Calculated properties

[GGA-PBEsol] lithium aluminum disulfide (LiAlS₂) [R3m, #160], neutral Al vacancy, 28-atom simulation cell: net μ_spin per cell = 1 μ_B, maximum atom-resolved spin moment = 0.253 μ_B
[GGA-PBEsol] Sn₂Ge₃SiN₈ [C2/m, #12], neutral Ge vacancy (6-fold site), 28-atom simulation cell: net μ_spin per cell = 3.989 μ_B, maximum atom-resolved spin moment = 0.389 μ_B
[r²SCAN] magnesium titanate (MgTiO₃) [C2/m, #12], neutral O vacancy (3-fold site), 30-atom simulation cell: net μ_spin per cell = 2.002 μ_B, maximum atom-resolved spin moment = 0.599 μ_B
[rev-vdW-DF2] SbBN₂ [P3̄m1, #164], neutral N vacancy (next to 3 B), 32-atom simulation cell (remark: doubtful: the moment doesn't fit the electron count, so bands are partly filled on this k-mesh): net μ_spin per cell = 0.500 μ_B, maximum atom-resolved spin moment = 0.070 μ_B